Simulation summary

Co2TaGa [Fm-3m, cubic], (110) surface plane | r2SCAN (remark: on (110), next to Co and Ta) | r2SCAN dissociative adsorption energy of H2 (adjacent fragments) -2.00 eV
BiTh2N2 [I4/mmm, tetragonal], (001) surface plane | r2SCAN (remark: on the Th side of (001), next to Th) | r2SCAN dissociative adsorption energy of H2 (adjacent fragments) -1.31 eV | DFT-r2SCAN transition-state energy for bond cleavage in H2 -0.04 eV
HfTa3C2 [P-3m1], (0001) surface | r2SCAN (remark: on (0001), next to Hf and Ta) | r2SCAN dissociative adsorption energy of H2 (adjacent fragments) -2.87 eV
MgAg4In [C2/m], (001) surface | r2SCAN (remark: on the MgAg2 side of (001), nearest to Ag) | r2SCAN dissociative adsorption energy of H2 (adjacent fragments) 0.02 eV
Mg2Ag5Al [Pbam, orthorhombic], (201) surface plane | r2SCAN (remark: on (201), next to Ag and Mg) | r2SCAN dissociative adsorption energy of H2 (adjacent fragments) -0.04 eV
Sm4Mg3Al [R-3m, rhombohedral], (11-20) surface plane | r2SCAN (remark: on (11−20), next to Al, Mg and Sm) | r2SCAN dissociative adsorption energy of H2 (adjacent fragments) -1.53 eV
scheelite-type BaWO4 [I4_1/a, tetragonal], (001) surface plane | r2SCAN (remark: on (001), next to O and W) | r2SCAN dissociative adsorption energy of H2 (adjacent fragments) 0.82 eV
Ag2NiO2 [C2/m, monoclinic], (001) surface plane | r2SCAN (remark: on (001), next to Ag) | r2SCAN dissociative adsorption energy of H2 (adjacent fragments) -0.43 eV